Compound  Symmetry  Functional  Closest Pt–S contact distance [Å]  Closest Pt–Se contact distance [Å]  Closest Ta–S contact distance [Å]  Closest Ta–Se contact distance [Å]
Ta2PtSe4S2  C2/m  r2SCAN+rVV10  2.34  2.46  2.49  2.61